Relaxed structures from a DFT study of these cases:
- an O vacancy with added 2 F near the interface of SiO2 on 4H-SiC(11-20)
- an O vacancy near the interface of SiO2 on 4H-SiC(11-20)

They can include metastable forms and reference structures, such as a clean host or a free molecule. Learned potentials proposed many of the starting structures, and made any amorphous part.

A periodic cell (C80F2H4O56Si106), relaxed in r2SCAN:
248
Lattice="10.6618 0 0 0 10.0772 0 0.455 0.5969 26.1351" pbc="T T T"
C 8.107 2.114 0.516
Si 2.809 0.159 0.618
C 2.823 2.083 0.586
C 4.554 7.081 0.647
C 6.423 9.519 0.628
Si 8.122 0.214 0.718
Si 4.577 5.19 0.71
C 10.053 7.226 0.742
Si 6.348 7.625 0.665
Si 1.02 2.638 0.761
Si 6.333 2.728 0.76
C 0.937 4.535 0.772
C 6.344 4.6 0.806
Si 9.926 5.356 0.776
C 1.092 9.519 0.759
Si 1.18 7.673 0.886
Si 9.022 2.734 2.131
Si 0.13 0.177 2.225
Si 5.451 0.154 2.166
C 5.464 2.043 2.25
Si 3.699 2.673 2.183
C 3.688 4.557 2.232
C 7.272 7.111 2.223
Si 3.722 7.717 2.245
Si 9.049 7.775 2.234
C 3.678 9.621 2.195
C 9.018 9.662 2.23
C 0.12 2.06 2.255
C 9.03 4.625 2.259
Si 1.915 5.167 2.282
Si 7.251 5.228 2.301
C 1.986 7.037 2.369
C 2.795 2.065 3.739
C 8.135 2.094 3.714
C 6.358 9.622 3.729
Si 2.803 0.173 3.75
Si 8.129 0.201 3.759
Si 1.014 2.686 3.789
Si 6.351 2.687 3.775
C 1.018 4.567 3.811
C 6.35 4.577 3.805
Si 4.579 5.205 3.778
Si 9.912 5.218 3.799
C 4.612 7.105 3.773
C 9.917 7.12 3.782
Si 1.038 7.725 3.821
Si 6.38 7.738 3.766
C 1.03 9.615 3.765
Si 0.135 0.175 5.31
Si 5.465 0.174 5.289
C 0.129 2.066 5.322
C 5.463 2.066 5.306
Si 3.685 2.689 5.294
Si 9.017 2.7 5.287
C 3.687 4.58 5.314
C 9.018 4.587 5.322
Si 1.913 5.21 5.332
Si 7.242 5.215 5.327
C 1.922 7.106 5.346
C 7.253 7.112 5.31
Si 3.699 7.731 5.31
Si 9.024 7.741 5.315
C 3.689 9.62 5.299
C 9.014 9.632 5.301
Si 2.799 0.176 6.849
Si 8.127 0.18 6.843
C 2.795 2.071 6.842
C 8.126 2.074 6.831
Si 6.347 2.693 6.843
C 4.582 7.11 6.848
Si 6.358 7.737 6.846
C 6.35 9.624 6.839
Si 1.018 2.694 6.861
C 1.021 4.583 6.862
C 6.351 4.583 6.854
Si 4.577 5.213 6.854
Si 9.908 5.217 6.853
C 9.913 7.114 6.852
Si 1.028 7.736 6.868
C 1.021 9.624 6.853
C 5.457 2.07 8.374
C 10.789 2.075 8.405
Si 3.68 2.692 8.39
Si 9.012 2.697 8.38
C 3.684 4.583 8.393
C 9.016 4.586 8.379
Si 1.911 5.216 8.394
Si 7.24 5.219 8.382
C 1.916 7.113 8.4
C 7.246 7.114 8.383
Si 3.692 7.737 8.385
Si 9.021 7.739 8.386
C 3.683 9.625 8.399
C 9.013 9.627 8.384
Si 5.461 10.254 8.391
Si 10.792 10.259 8.394
C 2.785 2.072 9.935
C 8.12 2.073 9.917
Si 6.338 2.692 9.911
C 1.022 4.589 9.926
C 6.349 4.585 9.908
Si 4.577 5.214 9.931
Si 9.908 5.217 9.908
C 4.583 7.112 9.917
C 9.917 7.113 9.92
Si 1.026 7.744 9.93
Si 6.361 7.743 9.921
C 1.015 9.633 9.937
C 6.341 9.627 9.941
Si 8.12 10.255 9.926
Si 1.013 2.7 9.953
Si 2.794 10.258 9.953
C 5.443 2.071 11.427
C 9.013 4.582 11.431
Si 7.24 5.218 11.428
C 7.27 7.111 11.446
Si 3.693 7.742 11.441
C 10.781 2.094 11.518
Si 3.673 2.686 11.479
Si 8.999 2.691 11.463
C 3.684 4.575 11.475
Si 1.92 5.225 11.452
C 1.921 7.122 11.464
Si 9.038 7.749 11.453
C 3.676 9.629 11.517
C 9.01 9.632 11.462
Si 5.452 10.26 11.511
Si 10.787 10.275 11.478
Si 9.929 5.231 12.931
C 4.638 7.052 12.922
C 8.075 2.038 12.989
C 2.775 2.096 13.033
Si 6.31 2.675 12.974
C 1.041 4.633 12.986
C 6.351 4.569 12.953
Si 4.58 5.18 13.013
C 9.937 7.119 12.999
Si 6.384 7.731 12.976
Si 1.047 7.784 12.999
C 1.007 9.653 13.015
Si 8.073 10.217 13.005
Si 1.03 2.734 13.078
C 6.322 9.598 13.053
Si 2.796 10.28 13.093
C 5.327 2.033 14.35
Si 8.962 2.709 14.443
C 9.036 4.582 14.431
Si 7.312 5.193 14.388
Si 3.794 7.688 14.373
Si 1.865 5.363 14.503
C 7.25 7.034 14.51
C 2.017 7.24 14.543
Si 9.001 7.679 14.527
C 8.974 9.536 14.488
Si 10.678 10.238 14.496
C 10.713 2.048 14.584
Si 3.667 2.709 14.582
C 3.612 4.634 14.613
C 3.754 9.499 14.62
Si 5.512 10.21 14.717
H 8.477 9.924 15.387
O 6.019 1.47 15.534
F 6.583 4.66 15.719
O 0.864 5.021 15.72
H 3.013 2.196 15.809
O 4.763 6.892 15.808
Si 9.947 5.296 15.893
O 9.665 6.912 15.859
O 6.11 9.138 15.903
O 0.6 9.569 15.853
O 8.477 2.343 15.975
O 0.354 2.41 15.999
Si 6.38 7.59 16.031
Si 1.728 8.429 16.003
O 3.12 9.341 15.962
Si 4.136 5.328 16.226
Si 9.701 2.792 16.949
F 2.849 5.781 17.026
O 9.585 4.416 17.214
O 4.862 4.526 17.392
O 1.43 7.708 17.394
O 6.999 7.194 17.482
O 9.683 2.052 18.352
Si 7.232 7.95 18.936
Si 4.732 4.256 18.983
Si 1.717 7.787 18.969
O 8.658 8.741 18.96
O 3.303 8.065 19.133
O 5.91 8.871 19.08
O 4.052 2.836 19.246
O 6.248 4.292 19.491
O 0.674 8.901 19.502
O 3.924 10.438 19.576
O 3.862 5.355 19.775
O 1.465 6.421 19.809
Si 4.467 8.961 19.798
Si 9.365 2.07 19.931
Si 9.834 9.145 20.035
Si 3.402 1.718 20.193
O 1.795 1.88 20.213
O 7.277 6.985 20.22
O 7.832 2.399 20.269
O 9.681 0.602 20.466
O 10.274 3.15 20.711
Si 2.573 5.648 20.713
Si 6.97 3.648 20.779
Si 1.103 2.904 21.264
O 1.913 4.3 21.288
O 9.678 8.341 21.414
O 4.636 8.571 21.357
O 7.84 4.808 21.47
Si 7.236 6.285 21.68
O 3.775 1.776 21.761
O 5.868 3.227 21.853
O 3.086 6.535 21.974
O 5.705 6.311 22.217
Si 4.448 7.323 22.372
Si 5.014 2.171 22.697
O 1.085 2.289 22.773
O 8.134 6.961 22.839
Si 8.992 8.327 22.863
O 5.891 0.87 23.008
O 7.992 9.552 23.157
Si 7.193 0.64 23.939
O 8.065 2.012 23.927
O 4.395 7.892 23.883
O 10.046 3.735 24.016
O 10.165 8.285 23.979
O 4.505 2.847 24.057
Si 0.875 3.123 24.144
O 2.227 4.034 24.335
O 7.602 4.549 24.438
Si 8.651 3.288 24.737
Si 3.635 3.663 25.125
Si 3.965 8.35 25.365
Si 10.313 8.986 25.418
O 6.475 10.465 25.398
O 4.33 5.088 25.521
Si 7.782 5.792 25.498
O 7.465 7.419 25.475
O 0.975 9.963 25.533
O 3.873 9.989 25.475
O 9.152 10.114 25.53
O 0.771 2.453 25.623
H 6.018 2.885 25.732
O 9.394 5.645 25.665
O 2.476 7.744 25.699
H 1.918 5.528 26.036

A periodic cell (C80F2H4O56Si106), relaxed in r2SCAN:
248
Lattice="10.6618 0 0 0 10.0772 0 0.455 0.5969 26.1351" pbc="T T T"
C 8.104 2.122 0.529
Si 2.807 0.162 0.617
C 2.822 2.087 0.594
C 6.425 9.526 0.633
Si 8.123 0.219 0.72
Si 4.57 5.203 0.731
C 4.551 7.089 0.666
C 10.05 7.232 0.74
Si 6.342 7.633 0.669
Si 1.019 2.642 0.777
Si 6.331 2.733 0.778
C 0.93 4.538 0.775
C 6.333 4.606 0.82
Si 9.918 5.363 0.784
C 1.087 9.523 0.752
Si 1.174 7.679 0.888
Si 9.021 2.736 2.138
Si 0.129 0.178 2.223
Si 5.449 0.157 2.166
Si 3.697 2.676 2.191
C 3.683 4.559 2.243
C 7.272 7.113 2.221
Si 9.048 7.778 2.233
C 3.675 9.624 2.192
C 9.019 9.664 2.229
C 5.46 2.045 2.262
C 0.118 2.062 2.264
C 9.027 4.627 2.266
Si 1.91 5.17 2.285
Si 7.25 5.23 2.309
Si 3.718 7.722 2.252
C 1.982 7.04 2.369
Si 2.801 0.173 3.745
C 2.792 2.064 3.741
C 8.133 2.093 3.718
C 6.358 9.62 3.723
Si 8.128 0.2 3.756
Si 1.012 2.686 3.794
Si 6.351 2.687 3.783
C 1.016 4.567 3.812
C 6.349 4.577 3.811
Si 4.577 5.205 3.781
Si 9.91 5.218 3.803
C 4.612 7.104 3.773
C 9.916 7.119 3.78
Si 1.036 7.724 3.821
Si 6.38 7.737 3.763
C 1.029 9.614 3.76
Si 0.134 0.171 5.304
Si 5.465 0.17 5.281
C 0.127 2.061 5.321
C 5.462 2.062 5.311
Si 3.684 2.686 5.291
Si 9.017 2.696 5.288
C 3.687 4.576 5.311
C 9.018 4.583 5.324
Si 1.913 5.206 5.332
Si 7.243 5.211 5.332
C 1.923 7.101 5.342
C 7.255 7.107 5.305
Si 3.7 7.727 5.305
Si 9.024 7.737 5.312
C 3.689 9.616 5.287
C 9.015 9.627 5.294
Si 2.798 0.168 6.831
Si 8.128 0.173 6.834
C 2.794 2.062 6.832
C 8.125 2.067 6.83
Si 6.349 2.688 6.846
Si 4.578 5.207 6.845
C 4.586 7.102 6.836
C 9.915 7.107 6.847
Si 6.36 7.728 6.838
C 1.021 9.616 6.842
C 6.352 9.616 6.823
Si 1.017 2.688 6.857
C 1.021 4.575 6.861
C 6.353 4.577 6.86
Si 9.91 5.21 6.854
Si 1.029 7.728 6.863
C 5.458 2.061 8.379
C 10.789 2.064 8.397
Si 3.682 2.687 8.372
Si 9.014 2.689 8.376
C 3.688 4.574 8.373
C 9.019 4.576 8.381
Si 1.914 5.206 8.392
Si 7.245 5.207 8.392
C 1.919 7.102 8.391
C 7.251 7.101 8.373
Si 3.694 7.724 8.37
Si 9.025 7.728 8.381
C 3.684 9.614 8.368
C 9.015 9.616 8.37
Si 5.461 10.243 8.366
Si 10.791 10.247 8.382
C 2.785 2.055 9.909
C 8.123 2.061 9.915
Si 1.012 2.691 9.941
Si 6.347 2.686 9.915
C 1.025 4.575 9.925
C 6.354 4.573 9.929
Si 4.579 5.202 9.909
Si 9.911 5.205 9.913
C 4.589 7.096 9.891
C 9.92 7.1 9.913
Si 1.03 7.726 9.925
Si 6.364 7.721 9.907
C 1.012 9.618 9.921
C 6.348 9.611 9.901
Si 2.789 10.239 9.909
Si 8.124 10.243 9.907
C 5.448 2.058 11.449
Si 3.677 2.692 11.425
C 3.701 4.567 11.43
C 9.016 4.572 11.438
C 7.277 7.094 11.434
Si 3.701 7.711 11.424
C 3.676 9.604 11.443
C 9.009 9.616 11.44
Si 5.444 10.239 11.432
C 10.784 2.076 11.504
Si 9.012 2.687 11.452
Si 1.926 5.206 11.461
Si 7.245 5.201 11.469
C 1.925 7.102 11.453
Si 9.046 7.728 11.452
Si 10.784 10.255 11.463
Si 9.932 5.223 12.945
C 4.644 7.044 12.89
Si 6.378 7.715 12.946
C 2.751 2.024 12.974
C 8.099 2.035 12.987
Si 6.358 2.687 12.97
C 1.036 4.624 13.005
C 6.365 4.562 13.044
Si 4.569 5.173 13.018
C 9.94 7.108 12.997
Si 1.065 7.742 13.006
C 0.997 9.619 12.998
C 6.315 9.602 12.953
Si 2.771 10.216 12.989
Si 8.087 10.212 12.971
Si 1.019 2.736 13.057
Si 3.719 2.83 14.274
Si 8.991 2.722 14.441
Si 3.85 7.645 14.408
C 5.4 2.014 14.469
C 3.626 4.576 14.468
C 9.045 4.596 14.461
Si 1.974 5.329 14.539
Si 7.294 5.266 14.526
C 7.236 7.13 14.514
C 2.054 7.219 14.527
Si 9.004 7.682 14.528
C 3.719 9.498 14.462
C 8.979 9.542 14.456
Si 5.447 10.18 14.513
Si 10.689 10.208 14.498
C 10.737 2.027 14.57
H 8.489 9.93 15.357
O 5.862 2.646 15.697
O 0.964 5.048 15.791
O 4.747 7.279 15.758
O 3.034 9.523 15.777
O 6.204 9.478 15.799
Si 10.025 5.3 15.898
O 9.691 6.908 15.852
O 0.541 9.473 15.863
H 3.369 2.342 15.959
O 8.521 2.304 15.973
O 0.407 2.404 15.977
F 6.743 4.946 15.992
Si 6.276 7.826 15.976
Si 1.772 8.419 15.951
Si 4.646 2.752 16.754
Si 9.754 2.781 16.936
O 9.647 4.398 17.209
O 6.922 7.487 17.431
O 1.645 7.643 17.356
O 4.39 4.115 17.533
F 4.803 1.512 17.701
O 9.736 2.04 18.341
Si 7.136 8.097 18.93
Si 1.671 7.883 18.951
O 8.563 8.873 18.988
Si 4.49 4.29 19.146
O 3.228 8.185 19.242
O 5.828 9.024 19.161
O 0.567 9.013 19.316
O 6.047 4.407 19.503
O 3.64 5.508 19.72
O 3.891 2.966 19.769
O 3.822 10.515 19.821
Si 9.282 2.127 19.887
O 1.318 6.592 19.88
Si 4.405 9.045 19.913
Si 9.782 9.239 20.008
O 7.729 2.501 20.063
O 7.191 7.048 20.159
O 1.654 1.885 20.375
O 9.583 0.681 20.496
Si 3.248 1.724 20.514
O 10.128 3.228 20.708
Si 6.855 3.686 20.709
Si 2.406 5.76 20.752
Si 0.935 2.995 21.311
O 1.732 4.403 21.299
O 7.743 4.832 21.401
O 9.73 8.408 21.386
O 4.616 8.587 21.442
Si 7.176 6.326 21.61
O 5.815 3.147 21.796
O 3.015 6.567 22.024
O 3.627 1.728 22.076
O 5.654 6.299 22.185
Si 4.409 7.313 22.407
O 8.108 7.005 22.741
Si 5.005 2.169 22.776
O 0.946 2.354 22.8
Si 8.999 8.35 22.82
O 5.904 0.876 23.042
O 8.016 9.582 23.139
O 8.085 2.033 23.936
O 4.407 7.849 23.926
Si 7.221 0.652 23.95
O 10.143 8.274 23.969
O 4.62 2.937 24.126
O 10.036 3.817 24.09
Si 0.849 3.164 24.186
O 2.245 4.012 24.332
O 7.582 4.568 24.446
Si 8.637 3.314 24.761
Si 3.645 3.683 25.151
Si 3.964 8.347 25.386
Si 10.304 8.983 25.407
O 6.488 10.475 25.403
Si 7.758 5.806 25.51
O 7.437 7.429 25.465
O 0.967 9.963 25.526
O 3.876 9.989 25.477
O 9.146 10.117 25.527
O 0.761 2.461 25.644
O 4.3 5.123 25.55
O 9.366 5.676 25.687
O 2.471 7.747 25.706
H 6.027 2.881 25.754
H 1.913 5.533 26.04

A periodic cell (C80F2H4O56Si106), relaxed in r2SCAN:
248
Lattice="10.6618 0 0 0 10.0772 0 0.455 0.5969 26.1351" pbc="T T T"
C 8.111 2.129 0.523
Si 2.809 0.175 0.627
C 2.822 2.095 0.59
C 6.427 9.532 0.617
Si 8.125 0.226 0.715
Si 4.576 5.203 0.722
C 4.558 7.093 0.665
C 10.057 7.236 0.739
Si 6.349 7.638 0.668
Si 1.018 2.644 0.756
Si 6.335 2.737 0.767
C 0.934 4.542 0.774
C 6.341 4.61 0.816
Si 9.925 5.366 0.783
C 1.095 9.528 0.763
Si 1.185 7.683 0.884
Si 9.021 2.74 2.135
Si 0.127 0.181 2.225
Si 5.45 0.161 2.161
Si 3.697 2.68 2.184
C 3.685 4.563 2.24
C 7.273 7.117 2.226
Si 9.049 7.781 2.233
C 3.677 9.627 2.199
C 9.016 9.667 2.23
C 5.462 2.049 2.255
C 0.118 2.065 2.252
C 9.028 4.631 2.266
Si 1.912 5.17 2.286
Si 7.25 5.233 2.31
Si 3.721 7.723 2.253
C 1.984 7.041 2.371
Si 2.799 0.173 3.748
C 2.791 2.065 3.736
C 8.13 2.094 3.717
C 6.355 9.622 3.725
Si 8.125 0.201 3.758
Si 1.009 2.685 3.787
Si 6.348 2.688 3.782
C 1.014 4.567 3.815
C 6.346 4.578 3.814
Si 4.575 5.205 3.784
Si 9.907 5.219 3.805
C 4.61 7.105 3.779
C 9.913 7.12 3.785
Si 1.034 7.724 3.822
Si 6.378 7.738 3.768
C 1.026 9.615 3.764
Si 0.127 0.169 5.307
Si 5.458 0.168 5.285
C 0.121 2.06 5.318
C 5.457 2.061 5.313
Si 3.678 2.685 5.288
Si 9.01 2.695 5.289
C 3.682 4.575 5.318
C 9.012 4.582 5.329
Si 1.907 5.204 5.338
Si 7.236 5.209 5.339
C 1.916 7.1 5.348
C 7.247 7.106 5.315
Si 3.694 7.725 5.311
Si 9.018 7.735 5.317
C 3.683 9.613 5.292
C 9.007 9.626 5.3
Si 2.789 0.164 6.835
Si 8.118 0.17 6.84
C 2.785 2.059 6.824
C 8.116 2.064 6.832
C 4.575 7.097 6.846
Si 6.349 7.725 6.848
C 1.011 9.613 6.849
C 6.341 9.613 6.834
Si 1.007 2.683 6.857
Si 6.339 2.683 6.856
C 1.013 4.571 6.869
C 6.343 4.573 6.871
Si 4.569 5.203 6.859
Si 9.9 5.207 6.861
C 9.904 7.103 6.856
Si 1.019 7.724 6.869
C 5.445 2.057 8.394
C 10.773 2.058 8.397
Si 3.667 2.678 8.364
Si 8.998 2.683 8.381
C 3.676 4.567 8.396
C 9.006 4.571 8.391
Si 1.901 5.199 8.404
Si 7.231 5.201 8.405
C 1.905 7.095 8.402
C 7.235 7.097 8.389
Si 3.682 7.716 8.38
Si 9.01 7.723 8.39
C 3.672 9.604 8.376
C 8.999 9.611 8.381
Si 5.447 10.238 8.38
Si 10.777 10.242 8.389
C 2.77 2.046 9.881
C 8.099 2.054 9.918
Si 0.994 2.677 9.942
Si 6.326 2.675 9.944
C 1.011 4.565 9.94
C 6.34 4.564 9.947
Si 4.566 5.192 9.941
Si 9.895 5.198 9.923
C 4.574 7.084 9.908
C 9.902 7.094 9.926
Si 1.014 7.719 9.934
Si 6.346 7.717 9.924
C 0.995 9.611 9.932
C 6.327 9.607 9.925
Si 2.775 10.229 9.914
Si 8.104 10.236 9.919
Si 3.651 2.667 11.404
Si 3.684 7.689 11.438
C 5.426 2.053 11.494
C 10.74 2.064 11.499
Si 8.972 2.677 11.457
C 3.681 4.547 11.484
C 9.001 4.566 11.451
Si 1.911 5.194 11.475
Si 7.226 5.196 11.482
C 1.907 7.088 11.463
C 7.252 7.093 11.46
Si 9.026 7.723 11.466
C 3.66 9.578 11.453
C 8.981 9.608 11.457
Si 5.422 10.236 11.466
Si 10.757 10.243 11.473
C 2.692 1.997 12.831
C 4.619 7.008 12.921
C 8.055 2.031 12.993
Si 0.984 2.704 13.043
C 1.041 4.602 13.024
Si 9.93 5.215 12.952
C 9.926 7.098 13.009
Si 1.047 7.726 13.014
Si 6.351 7.717 12.976
C 0.97 9.599 13.009
C 6.277 9.616 13.009
Si 2.737 10.2 12.976
Si 8.057 10.211 12.993
Si 6.302 2.676 13.071
C 6.348 4.553 13.063
Si 4.563 5.13 13.066
Si 3.508 2.512 14.342
Si 8.958 2.709 14.431
Si 3.834 7.659 14.419
C 9.045 4.587 14.452
Si 7.316 5.264 14.493
C 7.225 7.119 14.529
C 2.045 7.183 14.533
Si 8.989 7.681 14.54
C 3.693 9.505 14.486
C 8.959 9.536 14.473
Si 10.673 10.193 14.516
C 5.307 2.046 14.6
C 10.699 2.011 14.58
C 3.598 4.439 14.613
Si 1.914 5.3 14.575
Si 5.417 10.214 14.608
H 2.792 1.857 15.441
H 8.47 9.917 15.378
O 4.746 7.235 15.748
O 0.912 5.049 15.823
O 3.033 9.447 15.811
O 8.417 2.319 15.946
O 5.341 2.731 15.916
F 6.75 4.845 15.924
Si 9.974 5.295 15.916
O 9.662 6.905 15.866
O 0.532 9.437 15.869
O 6.172 9.448 15.857
O 0.302 2.412 15.988
Si 6.273 7.802 16.003
Si 1.756 8.378 15.965
Si 4.263 3.957 16.296
Si 9.644 2.784 16.936
F 2.947 3.379 17.012
O 9.554 4.402 17.213
O 6.961 7.469 17.442
O 1.664 7.585 17.358
O 4.789 4.868 17.513
O 9.618 2.045 18.336
Si 1.77 7.839 18.948
Si 7.226 8.109 18.928
O 8.653 8.895 18.965
Si 4.763 4.449 19.075
O 3.331 8.172 19.187
O 5.926 9.04 19.166
O 4.201 2.973 19.348
O 0.664 8.957 19.337
O 6.297 4.457 19.535
O 3.905 0.484 19.578
Si 4.468 9.099 19.849
Si 9.371 2.135 19.928
O 3.873 5.474 19.925
O 1.479 6.53 19.86
Si 9.875 9.236 19.997
Si 3.447 1.859 20.211
O 1.848 2.069 20.184
O 7.309 7.079 20.167
O 7.843 2.477 20.284
O 9.762 0.687 20.48
O 10.283 3.247 20.656
Si 6.999 3.742 20.8
Si 2.556 5.771 20.811
Si 1.098 3.022 21.256
O 1.863 4.438 21.38
O 9.768 8.419 21.381
O 4.613 8.71 21.412
O 7.87 4.903 21.486
Si 7.254 6.387 21.631
O 3.789 1.858 21.789
O 5.903 3.303 21.877
O 3.07 6.667 22.062
O 5.719 6.424 22.162
Si 4.466 7.428 22.391
Si 5.048 2.233 22.705
O 1.06 2.348 22.742
O 8.154 7.062 22.786
Si 9.045 8.4 22.818
O 5.923 0.923 22.995
O 8.051 9.631 23.117
Si 7.22 0.677 23.926
O 8.088 2.05 23.936
O 4.468 7.941 23.92
O 10.056 3.782 24.033
O 10.19 8.32 23.962
O 4.543 2.881 24.081
Si 0.88 3.151 24.136
O 2.241 4.043 24.336
O 7.601 4.576 24.442
Si 8.662 3.325 24.748
Si 3.643 3.68 25.134
Si 3.983 8.374 25.385
Si 10.322 9 25.412
O 6.495 10.473 25.379
O 4.326 5.109 25.535
Si 7.775 5.81 25.508
O 7.46 7.434 25.475
O 0.985 9.973 25.536
O 3.886 10.012 25.491
O 9.162 10.129 25.531
O 0.777 2.463 25.61
H 6.024 2.891 25.74
O 9.386 5.66 25.679
O 2.492 7.762 25.7
H 1.915 5.538 26.039

A periodic cell (C80F2H4O56Si106, charge +1, net moment 1 μB), relaxed in r2SCAN:
248
Lattice="10.6618 0 0 0 10.0772 0 0.455 0.5969 26.1351" pbc="T T T"
C 8.107 2.124 0.529
Si 2.809 0.164 0.613
C 2.825 2.089 0.594
C 6.427 9.529 0.631
Si 8.125 0.222 0.717
Si 4.573 5.206 0.73
C 4.553 7.092 0.666
C 10.052 7.234 0.74
Si 6.344 7.636 0.666
Si 1.023 2.646 0.779
Si 6.334 2.736 0.777
C 0.933 4.542 0.776
C 6.335 4.608 0.82
Si 9.921 5.366 0.782
C 1.089 9.526 0.751
Si 1.174 7.682 0.888
Si 9.024 2.74 2.135
Si 0.131 0.182 2.22
Si 5.452 0.161 2.163
Si 3.701 2.679 2.189
C 3.685 4.563 2.245
C 7.274 7.117 2.222
Si 3.72 7.726 2.249
Si 9.049 7.782 2.23
C 3.678 9.628 2.192
C 9.021 9.668 2.228
C 5.463 2.048 2.264
C 0.122 2.066 2.267
C 9.03 4.63 2.267
Si 1.913 5.175 2.284
Si 7.252 5.234 2.306
C 1.985 7.045 2.371
Si 2.803 0.177 3.742
C 2.796 2.069 3.743
C 8.136 2.097 3.719
C 6.361 9.625 3.724
Si 8.131 0.205 3.753
Si 1.016 2.691 3.793
Si 6.355 2.692 3.78
C 1.019 4.571 3.815
C 6.352 4.582 3.813
Si 4.581 5.209 3.779
Si 9.914 5.223 3.8
C 4.615 7.109 3.774
C 9.919 7.124 3.781
Si 1.038 7.729 3.818
Si 6.383 7.741 3.76
C 1.032 9.618 3.761
Si 0.137 0.177 5.3
Si 5.468 0.175 5.277
C 0.131 2.067 5.325
C 5.466 2.068 5.314
Si 3.689 2.692 5.288
Si 9.021 2.702 5.284
C 3.69 4.581 5.314
C 9.022 4.588 5.327
Si 1.917 5.212 5.329
Si 7.247 5.217 5.329
C 1.926 7.107 5.344
C 7.258 7.112 5.307
Si 3.703 7.733 5.301
Si 9.027 7.742 5.308
C 3.693 9.621 5.288
C 9.018 9.633 5.295
Si 2.801 0.174 6.826
Si 8.132 0.18 6.829
C 2.798 2.069 6.836
C 8.13 2.073 6.833
Si 6.354 2.694 6.843
Si 4.583 5.214 6.841
C 4.589 7.108 6.837
C 9.918 7.113 6.849
Si 6.363 7.734 6.833
C 1.025 9.623 6.844
C 6.356 9.622 6.825
Si 1.021 2.694 6.854
C 1.026 4.582 6.865
C 6.357 4.583 6.864
Si 9.914 5.217 6.85
Si 1.032 7.735 6.858
C 5.463 2.068 8.384
C 10.793 2.072 8.402
Si 3.687 2.692 8.367
Si 9.019 2.696 8.373
C 3.692 4.579 8.38
C 9.024 4.583 8.386
Si 1.917 5.215 8.388
Si 7.251 5.215 8.386
C 1.923 7.11 8.394
C 7.255 7.108 8.375
Si 3.698 7.732 8.362
Si 9.028 7.736 8.376
C 3.689 9.621 8.37
C 9.019 9.624 8.373
Si 5.465 10.25 8.361
Si 10.794 10.255 8.377
C 2.789 2.062 9.913
C 8.128 2.068 9.92
Si 1.016 2.699 9.938
Si 6.354 2.692 9.912
C 1.029 4.584 9.931
C 6.361 4.579 9.934
Si 4.589 5.212 9.899
Si 9.915 5.215 9.909
C 4.593 7.104 9.893
C 9.925 7.109 9.916
Si 1.033 7.736 9.918
Si 6.37 7.729 9.901
C 1.017 9.627 9.924
C 6.353 9.618 9.904
Si 2.792 10.246 9.902
Si 8.13 10.25 9.903
Si 3.685 2.69 11.418
C 3.696 4.568 11.435
C 9.028 4.579 11.447
C 7.283 7.1 11.436
Si 3.702 7.724 11.411
Si 9.053 7.738 11.449
C 3.68 9.614 11.445
C 9.015 9.625 11.444
Si 5.451 10.244 11.429
C 5.453 2.064 11.458
C 10.79 2.086 11.509
Si 9.017 2.694 11.45
Si 1.924 5.222 11.454
Si 7.259 5.21 11.46
C 1.928 7.114 11.457
Si 10.788 10.263 11.459
C 4.649 7.059 12.885
Si 6.392 7.725 12.943
C 2.748 2.034 12.974
C 8.105 2.044 12.992
Si 6.367 2.687 12.97
C 1.054 4.631 13.015
C 6.37 4.566 13.047
Si 4.608 5.206 12.953
Si 9.93 5.238 12.954
C 9.944 7.119 13.005
Si 1.062 7.76 13
C 0.999 9.633 13.002
C 6.324 9.607 12.954
Si 2.773 10.214 12.984
Si 8.097 10.22 12.972
Si 1.012 2.738 13.062
Si 3.724 2.733 14.307
Si 8.992 2.729 14.447
C 3.561 4.545 14.374
Si 3.85 7.664 14.398
C 5.42 2 14.482
C 9.046 4.605 14.47
Si 7.303 5.278 14.52
C 7.239 7.136 14.514
C 2.055 7.241 14.532
Si 9.005 7.696 14.536
C 3.723 9.51 14.463
C 8.981 9.553 14.464
Si 5.464 10.163 14.514
Si 10.692 10.22 14.505
C 10.738 2.039 14.578
Si 1.908 5.384 14.554
H 8.492 9.941 15.366
O 5.835 2.648 15.72
O 4.741 7.239 15.733
O 0.948 5.069 15.817
O 3.05 9.531 15.782
O 6.19 9.456 15.809
H 3.361 2.362 15.932
Si 9.999 5.311 15.924
O 9.682 6.92 15.864
O 0.553 9.493 15.87
O 8.514 2.31 15.974
O 0.402 2.426 15.982
F 6.697 4.944 15.961
Si 6.272 7.804 15.985
Si 1.778 8.439 15.97
Si 4.656 2.673 16.813
Si 9.744 2.782 16.949
O 9.625 4.401 17.222
O 6.903 7.459 17.437
O 1.65 7.642 17.357
O 4.373 4.056 17.528
F 4.734 1.375 17.663
O 9.735 2.035 18.344
Si 7.124 8.081 18.94
Si 1.668 7.869 18.962
O 8.557 8.846 18.98
O 5.817 9.016 19.148
Si 4.477 4.259 19.159
O 3.23 8.151 19.244
O 0.559 8.997 19.312
O 6.037 4.387 19.482
O 3.899 2.908 19.735
O 3.613 5.469 19.709
O 3.792 10.478 19.84
Si 9.273 2.111 19.894
O 1.307 6.573 19.876
Si 4.401 9.018 19.922
O 7.72 2.492 20.047
Si 9.772 9.218 20.008
O 7.167 7.037 20.168
O 1.644 1.875 20.379
O 9.567 0.66 20.486
Si 3.235 1.698 20.527
O 10.117 3.209 20.719
Si 6.85 3.677 20.702
Si 2.391 5.742 20.757
Si 0.924 2.977 21.325
O 1.721 4.386 21.303
O 7.739 4.823 21.387
O 9.721 8.389 21.384
O 4.631 8.557 21.443
Si 7.168 6.314 21.621
O 5.799 3.145 21.779
O 3.014 6.552 22.016
O 3.623 1.729 22.082
O 5.648 6.269 22.196
Si 4.408 7.29 22.416
O 8.101 6.997 22.746
Si 5.005 2.17 22.778
O 0.943 2.337 22.811
Si 8.995 8.342 22.824
O 5.907 0.879 23.037
O 8.014 9.579 23.136
Si 7.223 0.652 23.949
O 8.087 2.034 23.933
O 4.402 7.84 23.927
O 10.142 8.271 23.968
O 4.627 2.945 24.124
O 10.039 3.816 24.087
Si 0.849 3.159 24.192
O 2.246 4.007 24.331
O 7.584 4.569 24.444
Si 8.64 3.315 24.759
Si 3.648 3.685 25.151
Si 3.964 8.346 25.386
Si 10.306 8.985 25.405
O 6.489 10.477 25.401
Si 7.761 5.807 25.508
O 7.44 7.431 25.465
O 0.969 9.965 25.526
O 3.878 9.989 25.475
O 9.148 10.119 25.524
O 4.3 5.126 25.551
O 0.76 2.462 25.651
O 9.369 5.676 25.687
O 2.472 7.747 25.708
H 6.028 2.881 25.755
H 1.917 5.535 26.041
